rubidium gold antimonide (Rb3Au3Sb2) (#166), uniaxial [0001] strain of -2.25% by HSE06@PBE -> calculated lowest direct bandgap 1.603 eV
corundum-type Ti2O3 (R-3c), -0.5% biaxial strain in the (10-10) plane by LDA (remark: doubtful) -> density of states N(E) averaged over approximately E_F ± 0.2 eV 0.384 states/eV per atom
tin(II) oxide (SnO), 2D slab, constrained to the CdO lattice by SCAN -> E_vac − E_CBM 3.2 eV
rhenium tungsten oxide (ReW2O9) (#164), uniaxial [11-20] strain of -2% by SCAN -> V/N 13 A^3/atom
NaRbHI (#99), uniaxial [001] strain of +2% by PBE -> V/N 36 A^3/atom
MgMnGa2As2 (Pnma) by PBE -> highest spin magnetic moment among all atomic sites 2.850 μB
Ba10P5ClBr4 (#166) by PBEsol -> V/N 36 A^3/atom
cadmium manganese telluride (CdMnTe2) (#164), uniaxial [0001] strain of -3% by LDA (VWN) -> density of states N(E) averaged over approximately E_F ± 0.2 eV 0.765 states/eV per atom, average electron speed at the Fermi level 3.423 10⁵ m/s, near-E_F spin polarization -10.97 %, highest spin magnetic moment among all atomic sites 3.773 μB
SrPbNb2O6 (P4/mmm) by MACE-MPA-0 (machine-learned potential) -> C44 37.90 GPa, ν (Hill average) 0.351, polycrystalline longitudinal sound velocity 5.972 km s⁻¹, transverse wave speed c_T in a polycrystalline solid 2.863 km s⁻¹, Debye characteristic temperature from elastic data 400.1 K
Sn4Ge4Se7Te (#6) by r2SCAN (remark: doubtful: it includes the strain energy of another functional's geometry) -> enthalpy of formation -0.3 eV/atom
Nb2WMo3 intermetallic (#35) by PBE -> calculated E_gap 0.0 eV
VTaCN (#156) by PET-OMat-S (machine-learned potential) (remark: without LO-TO splitting) -> highest optical phonon frequency at Γ 704 cm-1